compound  space group  case  method  remark  result
SnMg4O5  I4/mmm, No. 139  -  MACE-MPA-0 (machine-learned potential)  -  elastic constant C44 20.22 GPa; Poisson's ratio (Voigt–Reuss–Hill average) 0.359; longitudinal wave speed cL in a polycrystal 5.789 km s⁻¹; transverse acoustic velocity vT in polycrystalline form 2.712 km s⁻¹; ΘD (elastic) 401.1 K
Sc2Ru4GaTl  P4/mmm, No. 123  -  HSE06  -  calculated band gap Eg 0.00 eV
BaNiPdP4  I-4m2  -1.5% uniaxial strain along [100], other dimensions held  PBEsol+DMFT  -  largest paramagnetic-state d-shell local moment at long times 0.061 Bohr magnetons; max. d-shell μ_inst 0.970 Bohr magnetons; quasiparticle mass enhancement 1.085
CaCuOTe  P4/nmm, No. 129  -  r2SCAN+D3(BJ)  doubtful: it includes the strain energy of another functional's geometry  formation energy from the elements -1.23 eV/atom
MAX-phase Ti2GaC  -  -1.5% (11-20) biaxial strain  r2SCAN  -  average volume per atom 13.3 Å^3/atom
PtV2SnS8  P2/m, No. 10  -  PET-OMat-S (machine-learned potential)  doubtful: it includes the strain energy of another functional's geometry  formation energy from the elements -0.50 eV/atom
Cr2AsTe6  P-31m, No. 162  constrained to the Cr2SbTe6 lattice  SCAN+rVV10  -  density of states N(E) averaged over approximately EF ± 0.2 eV 0.504 states/eV per atom; near-EF spin polarization 5.71 %; max. atomic spin moment ms 3.040 Bohr magnetons
Ti5Mo4  P-3m1  -2.4% biaxial strain in the (10-10) plane  EAM (force field)  -  average volume per atom 16.1 Å^3/atom
Nb2WMo4  Fmm2  -  LAK  -  calculated band gap Eg 0.00 eV
La2Cu2PbSn  P-6m2, No. 187  -  PET-OMAD-S (machine-learned potential)  -  average volume per atom 24.1 Å^3/atom
Mo5Ga2C3  R-3m  -  PET-OMat-S (machine-learned potential)  -  Hill-averaged shear modulus GH 96.86 GPa; VRH Young's modulus 248.7 GPa; elastic constant C11 296.2 GPa; elastic constant C12 107.2 GPa; elastic constant C13 155.7 GPa; elastic constant C33 303.9 GPa
Pb3CdSe2Te2  R-3m, No. 166  +0.75% (11-20) biaxial strain  GFN1-xTB (tight binding)  -  average volume per atom 27.9 Å^3/atom